amorphous Al2O3 network, reaction Al-O + H2O → Al-OH + H-O of one molecule with one Al-O bond, typical-bond average, N = 3 | r2SCAN on r2SCAN+rVV10 geometries (remark: the same calculation in r2SCAN+rVV10 missed its lab check on reaction energies; a learned potential made the glass; the search is unsure in glasses with a metal; many such bonds gave no path; at some sites the attacked bond doesn't fully break; at some sites it includes a lasting rearrangement of the glass) | reaction energy relative to the gas-phase molecule and the pristine glass (negative = exothermic) 0.78 eV
reaction Rh(acac)3(g) + 24 N2O(g) → Rh(s) + 15 CO2(g) + 21/2 H2(g) + 24 N2(g), acac: acetylacetonate | RPBE//rev-vdW-DF2 (remark: this method missed its lab check, putting depositions too far uphill) | ΔE_elec of reaction -55.50 eV | Gibbs reaction energy at 200 °C, all gases at 1 bar each -74.82 eV | Gibbs reaction energy at 300 °C, all gases at 1 bar each -78.18 eV | Gibbs reaction energy at 400 °C, all gases at 1 bar each -81.61 eV
unsupported (0001) nanosheet of 10 cation layers taken from the wurtzite polymorph of AlN (P6_3mc), 2×2 periodicity, ion pairs adsorbed at 3 per 33 Å², OH⁻ on the positive side and H⁺ on the negative side | r2SCAN+rVV10 (remark: not checked against measurements) | mean Bader charge of the cations in cation layer 7 from the face the polarization points toward 2.41 e | mean Bader charge of the cations in cation layer 8 from the face the polarization points toward 2.41 e | mean Bader charge of the cations in cation layer 9 from the face the polarization points toward 2.41 e | mean Bader charge of the cations in cation layer 10 from the face the polarization points toward 2.41 e
H penetration TS at ScSi(010) (Sc-terminated), axes c < a < b, 1.7 H atoms/nm², between its most stable site up to 2.15 Å deep and that 2.15 to 4.3 Å deep | rev-vdW-DF2 (remark: run without spin, though it may be magnetic) | maximum displacement of the host atoms 0.15 Å | lattice distortion energy of the host 0.12 eV
aniline adsorbed on a free monolayer of WSe2, coverage 0.66 × 10¹⁴ cm⁻², molecular state | r2SCAN+rVV10 | Q_Bader(adsorbate), net 0.03 e | shift in the local vacuum level above the surface upon adsorption 0.06 eV
cubic Nb (#229), glide on (110) with slip vector 1/2[1-11], ε_⊥ = −3% (tension positive), energies as enthalpies at the resulting constant normal stress | PBEsol on r2SCAN geometries (remark: not checked against measurements) | unstable stacking fault energy γ_usf with relaxation only normal to the slip plane 812 mJ/m²
Te(SiH3)Cl⁻(g) → TeCl(g) + SiH3⁻(g) | ωB97M-V//ωB97X-D3(BJ) (remark: not checked against measurements) | dissociation energy (T = 0 K) 2.97 eV
IrH(CO)3 adsorbed on Ir(111) | optB88-vdW//rev-vdW-DF2 (remark: the same calculation in rev-vdW-DF2 missed its lab check) | E_form using solid Ir and CH4, H2O and H2 gases as references 3.15 eV
amorphous InGaZnO4 with a low mass density of 5.53 g cm⁻³, O atom (neighbours Ga at 1.82 Å (which has 4 O), Zn at 1.94 Å (4 O), In at 2.13 Å (4 O); 2.93 Å from the defect) at an O vacancy holding one H (charge -1; as H on metal; the missing O was bonded to 1 In and 2 Ga; nearest metals Ga at 1.6 Å, In at 2.1 Å, Ga at 2.5 Å, Zn at 3.4 Å and In at 3.5 Å) | r²SCAN (remark: such values missed their lab check; a learned potential made the glass; metals trap two of the electrons, and in HSE06 such forms are almost never as stable as charge +1; includes a lasting rearrangement of the glass) | C_Q(¹⁷O) 5.87 MHz | asymmetry parameter of the nuclear quadrupole interaction 0.39
polar orthorhombic (space group No. 29) HfO2 co-substituted with Gd (12.5% of cation sites) and Ce (6.25% of cation sites) plus compensating O-site vacancies (3.12% of O sites), relaxed lattice parameters and positions (zero stress), one Hf26Gd4Ce2O62 SQS, no configurational averaging | r2SCAN+rVV10 (remark: the polar phase is strongly distorted) | mean static k value at fixed strain 25.2 | static relative permittivity ε_r along the long axis a at constant strain 21.1 | b-axis static k value at fixed strain 26.3 | static k value along the polar c axis at fixed strain 28.0
w-Al0.67Sc0.33N:(Si,C) with Si substituting 2.08% of cations and C substituting 2.08% of anions, zero stress, single Al31Sc16SiCN47 SQS, monodomain state | r2SCAN+rVV10 (remark: this method missed its lab check) | piezoelectric charge coefficient (d33) 22.4 pm/V | piezoelectric charge coefficient (d31) -8.1 pm/V | piezoelectric charge coefficient (d15) -2.3 pm/V | effective piezoelectric coefficient d33,f of a clamped film along c 12.14 pm/V
tetragonal (P42/nmc) ZrO2 with Ti on 3.12% of the cation sites, stress-free, one quasi-random Zr31TiO64 cell | r2SCAN+rVV10 (remark: this method missed its lab check) | mean static k value at fixed strain 48.0 | minimum principal value of the static relative permittivity tensor at fixed strain 18.7 | intermediate principal value of the clamped static dielectric tensor 62.1 | largest principal static dielectric constant at fixed strain 63.1